Computed values

* trigonal TlPbSbBr6 (P-31c): r²SCAN+rVV10 splitting of the top two valence bands 0.48 eV
* tetragonal Pb5Te4Se (I4/mmm): r²SCAN+rVV10 splitting of the top two valence bands 0.05 eV
* C10H10F6N2PPd (P-1): r²SCAN+rVV10 splitting of the top two valence bands 0.45 eV
* orthorhombic BaZnP14 (Pnma): r²SCAN splitting of the top two valence bands 0.00 eV
* triclinic RbY(SeO3)Cl2 (P-1): r²SCAN splitting of the top two valence bands 0.01 eV
* Li4Sc3SbS8 (R-3m): r²SCAN splitting of the top two valence bands 1.41 eV
* rhombohedral Ba6Y2W3O18 (R-3m): r²SCAN splitting of the top two valence bands 0.00 eV
* rhombohedral Bi2MgHfO6 (R3): r²SCAN splitting of the top two valence bands 0.05 eV
* monoclinic Ba2La2Ge4O13 (C2/c): r²SCAN splitting of the top two valence bands 0.00 eV
* rhombohedral InIrSe3 (R-3): r²SCAN splitting of the top two valence bands 0.26 eV
* PaOSBr (R3m): r²SCAN+rVV10 splitting of the top two valence bands 0.00 eV
* CsRbAg2Br4 (P4/mmm): r²SCAN+rVV10 splitting of the top two valence bands 0.01 eV
* trigonal HgVAsO6 (P312): r²SCAN splitting of the top two valence bands 0.60 eV
* monoclinic BaSrLaBiO6 (Pc): r²SCAN splitting of the top two valence bands 0.00 eV
* monoclinic RbYSi2O6 (C2/c): r²SCAN splitting of the top two valence bands 0.00 eV
* monoclinic C16H12Cl2OS (P2_1): r²SCAN+rVV10 splitting of the top two valence bands 0.11 eV
* monoclinic C4H12N12Na2O6 (C2/m): r²SCAN+rVV10 splitting of the top two valence bands 0.43 eV
* monoclinic strontium magnesium tetrafluoride (P2_1): r²SCAN splitting of the top two valence bands 0.00 eV
* orthorhombic K2CdSn (Cmcm): r²SCAN splitting of the top two valence bands 0.51 eV
* monoclinic RaTe2 (C2/c): r²SCAN+rVV10 splitting of the top two valence bands 0.18 eV
* Rb2TiSi3O9 (P63/m): r²SCAN splitting of the top two valence bands 0.00 eV
* monoclinic Rb3SmP2S8 (P2_1): r²SCAN+rVV10 splitting of the top two valence bands 0.06 eV
* tetragonal CH2N4O (P4_12_12): r²SCAN+rVV10 splitting of the top two valence bands 0.00 eV
* BaCaMgTe3 (Cmcm): r²SCAN+rVV10 splitting of the top two valence bands 0.02 eV